Within PBE0-D3(BJ)//ωB97X-D3(BJ), the reactant complex of the gas-phase oxidative addition MoHCp(CO)2 + SiH2Cl2 → MoH(SiH2Cl)CpCl(CO)2 (singlet) (remark: not checked against measurements) is found to have an enthalpy at 298 K relative to the separated reactants of -177.3 kJ/mol.

the reactant complex of the gas-phase abstraction Ru(PhEt)(chd) + F → Ru(cyclo[C(CH2CH2)CHCHCHCHCH])(chd) + HF (doublet; PhEt: ethylbenzene, chd: 1,3-cyclohexadiene) was studied in PBE0-D3(BJ)//ωB97X-D3(BJ) (remark: not checked against measurements), where its enthalpy at 298 K relative to the separated reactants equals -232.8 kJ/mol.

an intermediate of the gas-phase protolysis Ru(Me-amd)2(CO)2 + HI → Ru(Me-amd)I(CO)2 + HMe-amd (singlet, whose only reacting bonds are the old Ru-N and the new H-N; HMe-amd: N,N'-dimethylacetamidine, Me-amd: N,N'-dimethylacetamidinate) was studied in PBE0-D3(BJ)//ωB97X-D3(BJ) (remark: not checked against measurements), where its enthalpy at 298 K relative to the separated reactants equals -72.6 kJ/mol.

the product complex of the gas-phase ligand exchange Ni(dmap)2 + SiH(CH3)3 → NiH(dmap) + Si(CH3)3(OCH(CH2N(CH3)2)(CH3)) (singlet; dmap: 1-dimethylamino-2-propoxide) was studied in r2SCAN-D4//ωB97X-D3(BJ) (remark: not checked against measurements), where its enthalpy at 298 K relative to the separated reactants equals -37.9 kJ/mol.

Within PW6B95-D3(BJ)//ωB97X-D3(BJ), the product complex of the gas-phase abstraction Ru(C2H5)Cp(CO)2 + F → Ru(CH3CH)Cp(CO)2 + HF (doublet spin state) (remark: not checked against measurements) is found to have an enthalpy at 298 K relative to the separated reactants of -197.7 kJ/mol.

Within ωB97M-V//ωB97X-D3(BJ), the reactant adduct in the vapor-phase ligand-exchange step MoH(O)2Br + BH3 → MoH2(O)2 + BH2Br (singlet spin state) (remark: not checked against measurements) is found to have an enthalpy at 298 K relative to the separated reactants of -141.1 kJ/mol.

the post-reactive complex for TiHBr3 + AlH3 → TiH2Br2 + AlH2Br (ligand exchange, gas phase) (singlet spin state) was studied in PW6B95-D3(BJ)//ωB97X-D3(BJ) (remark: not checked against measurements), where its enthalpy at 298 K relative to the separated reactants equals -116.2 kJ/mol.

Within PBE0-D3(BJ)//ωB97X-D3(BJ), the product complex of the gas-phase ligand exchange TaH2(CH3)Cl2 + SiH4 → TaH3Cl2 + SiH3CH3 (singlet) (remark: not checked against measurements) is found to have an enthalpy at 298 K relative to the separated reactants of -43.7 kJ/mol.

the product complex of the gas-phase protolysis Ru(MeCp)2 + N2H4 → Ru(NH2NH)(MeCp) + MeCpH (singlet; MeCpH: 1-methylcyclopentadiene) was studied in PBE0-D3(BJ)//ωB97X-D3(BJ) (remark: not checked against measurements), where its enthalpy at 298 K relative to the separated reactants equals 112.0 kJ/mol.

Within r2SCAN-D4//ωB97X-D3(BJ), the reactant complex of the gas-phase insertion NbH3Cp2 + SiCl2 → NbH2(SiHCl2)Cp2 (singlet) (remark: not checked against measurements) is found to have an enthalpy at 298 K relative to the separated reactants of -88.5 kJ/mol.

the post-reactive complex for HfI4 + GeH4 → HfHI3 + GeH3I (ligand exchange, gas phase) (singlet spin state) was studied in PBE0-D3(BJ)//ωB97X-D3(BJ) (remark: not checked against measurements), where its enthalpy at 298 K relative to the separated reactants equals 84.0 kJ/mol.

the product complex of the gas-phase abstraction Co(tmeda)Cl2 + OH → Co(CH3N(CH2)CH2CH2N(CH3)CH3)Cl2 + H2O (triplet; tmeda: tetramethylethylenediamine) was studied in ωB97M-V//ωB97X-D3(BJ) (remark: not checked against measurements; spin-contaminated), where its enthalpy at 298 K relative to the separated reactants equals -174.7 kJ/mol.

the product complex of the gas-phase protolysis Al(CH3CH(CH3)O)(CH3)2 + CH3C(O)OH → Al(CH3C(O)O)(CH3)2 + CH3CH(CH3)OH (singlet spin state) was studied in PW6B95-D3(BJ)//ωB97X-D3(BJ) (remark: not checked against measurements), where its enthalpy at 298 K relative to the separated reactants equals -151.9 kJ/mol.

the reactant complex of the gas-phase protolysis Rh(MeCp)(chd) + HCOOH → Rh(HCOO)(chd) + MeCpH (singlet; MeCpH: 1-methylcyclopentadiene, chd: 1,3-cyclohexadiene) was studied in PW6B95-D3(BJ)//ωB97X-D3(BJ) (remark: not checked against measurements), where its enthalpy at 298 K relative to the separated reactants equals -27.4 kJ/mol.

the product complex of the gas-phase ligand exchange Ir(cod)Cp + Al(CH3)3 → Ir(CH3)(cod) + Al(CH3)2Cp (singlet; cod: 1,5-cyclooctadiene) was studied in PW6B95-D3(BJ)//ωB97X-D3(BJ) (remark: not checked against measurements), where its enthalpy at 298 K relative to the separated reactants equals 3.5 kJ/mol.

the reactant complex of the gas-phase oxidative addition Ru(acac)2(CO) + HI → RuH(acac)2I(CO) (singlet; acac: acetylacetonate) was studied in r2SCAN-D4//ωB97X-D3(BJ) (remark: not checked against measurements), where its enthalpy at 298 K relative to the separated reactants equals -53.6 kJ/mol.

Within r2SCAN-D4//ωB97X-D3(BJ), the reactant adduct in the vapor-phase ligand-exchange step YCl3 + AlH(CH3)2 → YHCl2 + Al(CH3)2Cl (singlet spin state) (remark: not checked against measurements) is found to have an enthalpy at 298 K relative to the separated reactants of -140.1 kJ/mol.

Within ωB97M-V//ωB97X-D3(BJ), the product complex of the gas-phase protolysis MoHCp(CO)3 + HI → MoHI(CO)3 + CpH (singlet) (remark: not checked against measurements) is found to have an enthalpy at 298 K relative to the separated reactants of 24.8 kJ/mol.

Within PW6B95-D3(BJ)//ωB97X-D3(BJ), the reactant adduct in the vapor-phase protolysis step MoO2(NH2)Cl + NH3 → MoO2(NH2)2 + HCl (singlet spin state) (remark: not checked against measurements) is found to have an enthalpy at 298 K relative to the separated reactants of -51.3 kJ/mol.

the reactant complex of the gas-phase protolysis WO(CH3O)F3 + CH3OH → WO(CH3O)2F2 + HF (singlet) was studied in PBE0-D3(BJ)//ωB97X-D3(BJ) (remark: not checked against measurements), where its enthalpy at 298 K relative to the separated reactants equals -72.4 kJ/mol.

the reactant complex of the gas-phase abstraction Co(acac)2 + Cl → Co(CH3C(O)CHC(CH2)O)(acac) + HCl (quintet; acac: acetylacetonate) was studied in PBE0-D3(BJ)//ωB97X-D3(BJ) (remark: not checked against measurements), where its enthalpy at 298 K relative to the separated reactants equals -134.2 kJ/mol.

Within r2SCAN-D4//ωB97X-D3(BJ), the product complex of the gas-phase protolysis YCp3 + HCl → YCp2Cl + CpH (singlet spin state) (remark: not checked against measurements) is found to have an enthalpy at 298 K relative to the separated reactants of -109.3 kJ/mol.

the product complex of the gas-phase ligand exchange Sb(N(CH3)2)3 + BH3 → SbH(N(CH3)2)2 + BH2N(CH3)2 (singlet) was studied in r2SCAN-D4//ωB97X-D3(BJ) (remark: not checked against measurements), where its enthalpy at 298 K relative to the separated reactants equals -224.6 kJ/mol.

the product complex of the gas-phase ligand exchange Ni(CH2CHCH2)Cp + GeH4 → NiHCp + GeH3CH2CHCH2 (singlet) was studied in r2SCAN-D4//ωB97X-D3(BJ) (remark: not checked against measurements), where its enthalpy at 298 K relative to the separated reactants equals -7.3 kJ/mol.